First-principles data

Crystal & Space group & System & Functional & Remark & Result \\
\hline
Ag$_{4}$AuSn & C2 & -2.4% uniaxial strain along [001] & LDA & - & V/N 17 Å^3/atom \\
TaAl$_{2}$F$_{8}$ & C2/m & - & r2SCAN+rVV10 & without LO-TO splitting & highest Γ-point phonon frequency 843 cm^-1 \\
Li$_{4}$OBr$_{2}$ & I4/mmm & - & HSE06 & - & lowest zone-centre optic mode frequency (negative when imaginary) 85.76 cm^-1 \\
Mg3ZnGe4As8 & P1 & - & r²SCAN & - & hole effective mass (harmonic mean over directions) 0.201 mₑ; maximum phonon frequency at Γ (simulation cell) 302.8 cm^-1; mixing energy relative to ZnGeAs$_{2}$ and MgGeAs$_{2}$ in the Pna21 structure 6.290 meV atom⁻¹ \\